Calculated properties

The (N(C) + O(C)) complex in C (space group Fd-3m, no. 227) (charge 0, spin 1/2, about Cs symmetry, nucleus: C with 4 C at 1.49 to 1.55 Å, 1.49 Å from the atom with the most spin) was studied in hybrid DFT (HSE06), where its ¹³C Fermi contact term a equals -23.3 MHz, its dipolar part of the ¹³C hyperfine interaction, (A∥ − A_iso)/2 equals 0.88 MHz, its net spin within the atom's Voronoi cell equals -0.007 electrons, its net s-electron spin within the atom's projector augmented-wave sphere equals -0.004 electrons and its p-projected spin magnetization within the atom's PAW sphere equals -0.018 electrons.